DFT results

* Ag2 Ge1 S3 [Cc], holes: HSE06+SOC S (300 K, doping 1e+18 cm⁻³) 605 μV/K, S (300 K, doping 1e+19 cm⁻³) 409 μV/K, S (300 K, doping 1e+20 cm⁻³) 231 μV/K, S (300 K, doping 1e+21 cm⁻³) 83 μV/K
* Ag2ZnSnTe2S2 [Fmm2], holes: r²SCAN+SOC (remark: The undoped crystal's own electrons and holes change the coefficient by 10 μV/K or more up to 10²⁰ per cm³ at 300 K, up to 10²⁰ at 600 K and up to 10²⁰ at 900 K, and the second set's often at heavier doping and lower temperature too. Those values hang on the overlap, and on giving electrons and holes the same relaxation time. r2SCAN can close a real gap. HSE06 gives these bands a gap of 0.24 eV) S (300 K, doping 1e+18 cm⁻³) 19 μV/K, S (300 K, doping 1e+19 cm⁻³) 55 μV/K, S (300 K, doping 1e+20 cm⁻³) 165 μV/K, S (300 K, doping 1e+21 cm⁻³) 54 μV/K